GGA-PBEsol predicts that Co5Al3 (Cmmm) has a net spin moment of 0.46 μ_B/atom.

r2SCAN meta-GGA gives Co4Ga3Ge (P4/mmm) a net spin moment of 0.29 μ_B/atom.

HSE06 hybrid DFT gives LaCuSb2O7Cl (P4/mmm) a net spin moment of 0.09 μ_B/atom.

optB88-vdW gives VPt4Se8Te2 (P3m1) a net spin moment of 0.10 μ_B/atom.

HSE06 hybrid DFT gives CoAu3 (Pm-3m) (remark: not the ground state; doubtful) a net spin moment of 0.51 μ_B/atom.

GGA-PBEsol predicts that PdNi2In (P4/mmm) has a net spin moment of 0.15 μ_B/atom.

LDA (VWN) predicts that Cr3Si (Fm-3m) has a net spin moment of 0.17 μ_B/atom.

r2SCAN meta-GGA predicts that ferberite (FeWO4) ((001) in-plane biaxial strain of +1.5%) has a net spin moment of 0.67 μ_B/atom.

HSE06 hybrid DFT gives BaCaMnO4 (I4mm) (+0.5% uniaxial deformation along [001]) a net spin moment of 0.00 μ_B/atom.

HSEsol gives Hf5Mn4Cu (P4/mmm) (+2.4% uniaxial deformation along [110]) a net spin moment of 0.48 μ_B/atom.

GGA-PBEsol predicts that MgMnRu2 (R-3m) ((0001) in-plane biaxial strain of -1.5%) has a net spin moment of 0.00 μ_B/atom.

In experiments on Fe2O3 (α (hematite), R-3c) at ambient pressure, the saturation moment per atom is 0.002 μB (in a saturating field, along perpendicular to [111], weak ferromagnetic moment of canted antiferromagnet). HSE12s predicts that alpha-Fe2O3 (R-3c) (at 10 GPa) (remark: doubtful: the result may owe much to the strain of another method's geometry) has a net spin moment of 0.40 μ_B/atom.

GGA-PBEsol gives MoAu5 (Cmmm) (remark: not the ground state) a net spin moment of 0.30 μ_B/atom.

r2SCAN meta-GGA gives TaRhNiZn (I-4m2) (on the lattice of TaRhPtZn) a net spin moment of 0.00 μ_B/atom.

GGA-PBEsol gives Co3Cu5 (P4/mmm) a net spin moment of 0.59 μ_B/atom.

rev-vdW-DF2 predicts that HfMoSn2Se8 (C2/m) has a net spin moment of 0.05 μ_B/atom.

HSE06 hybrid DFT gives ZrCo5 (F-43m) (-3.6% uniaxial strain along [111], other dimensions held) a net spin moment of 1.28 μ_B/atom.

SCAN+rVV10 gives NpSi2 (C2/c) ((001) in-plane biaxial strain of +4.5%) a net spin moment of 0.00 μ_B/atom.

GGA-PBEsol gives KLaRu2O6 (C2/m) a net spin moment of 0.40 μ_B/atom.

r2SCAN meta-GGA gives Ba2CoSeO6 (Fm-3m) a net spin moment of 0.30 μ_B/atom.

GGA-PBEsol predicts that Ru2Cu7Al3 (I-4m2) (+3% biaxial strain parallel to (001), zero out-of-plane strain) has a net spin moment of 0.04 μ_B/atom.

GGA-PBEsol gives Co4Pd (I4/mmm) a net spin moment of 1.43 μ_B/atom.

DFT-LDA predicts that TiCrIrZn (F-43m) (FM configuration) has a net spin moment of 0.71 μ_B/atom.

r2SCAN meta-GGA gives SrCoPdO6 (P312) a net spin moment of 0.33 μ_B/atom.